Computed values

With r²SCAN, we obtain for cubic zinc monoselenide (space group No. 216) (in shear on (111) along [1-10], other stresses relaxed) a strain perpendicular to the slip plane at a shear strain of 42% of -1.8 % and a strain perpendicular to the slip plane at a shear strain of 45.5% of -2.1 %.

Calculations on hexagonal moly disilicide (space group No. 180) (C40 structure, in shear on (0001) along [-12-10], other stresses relaxed) with r²SCAN (remark: treated as a metal, though r2SCAN gives it a small gap) yield a strain perpendicular to the slip plane at a shear strain of 1.4% of 0.0 %, a strain perpendicular to the slip plane at a shear strain of 3.5% of 0.1 %, a strain perpendicular to the slip plane at a shear strain of 7% of 0.3 %, a strain perpendicular to the slip plane at a shear strain of 10.5% of 0.6 %, a strain perpendicular to the slip plane at a shear strain of 14% of 1.1 % and a strain perpendicular to the slip plane at a shear strain of 17.5% of 1.7 %.

Calculations on an ordered alloy with tin at a site fraction x = 1/8 on the germanium sublattice of germanium (space group No. 227) (neutral Ge7Sn cell of symmetry P-43m, in shear on (111) along [11-2], other stresses relaxed) with r²SCAN yield a strain perpendicular to the slip plane at a shear strain of 1.4% of 0.0 %, a strain perpendicular to the slip plane at a shear strain of 3.5% of 0.0 %, a strain perpendicular to the slip plane at a shear strain of 7% of 0.1 %, a strain perpendicular to the slip plane at a shear strain of 10.5% of 0.2 %, a strain perpendicular to the slip plane at a shear strain of 14% of 0.4 % and a strain perpendicular to the slip plane at a shear strain of 17.5% of 0.4 %.

Calculations on cubic ruthenium monosilicide (space group No. 221) (in biaxial tension in (111), equal strains in the plane, free along its normal) with r²SCAN yield a strain along the plane normal under 0.8% biaxial strain of -0.9 %, a strain along the plane normal under 2% biaxial strain of -2.1 % and a strain along the plane normal under 4% biaxial strain of -3.6 %.

Calculations on VN (space group Fm-3m) (in shear on (110) along [1-10], other stresses relaxed) with r²SCAN (remark: in r2SCAN the structure is unstable, or nearly so, even before it's strained; run without spin, though a magnetic state lies lower at the highest stress) yield a strain perpendicular to the slip plane at a shear strain of 1.4% of 0.0 %, a strain perpendicular to the slip plane at a shear strain of 3.5% of 0.2 %, a strain perpendicular to the slip plane at a shear strain of 7% of 0.8 %, a strain perpendicular to the slip plane at a shear strain of 10.5% of 1.7 %, a strain perpendicular to the slip plane at a shear strain of 14% of 3.0 % and a strain perpendicular to the slip plane at a shear strain of 17.5% of 4.6 %.